First-principles data

PET-MAD run on Cu₂GeS₂Se [No. 36], temperature: 1200 finished: difference between the largest and the smallest expansion along the cell's axes, from 300 K to 1200 K, in dynamics under a universal potential = 2.7 10⁻⁶/K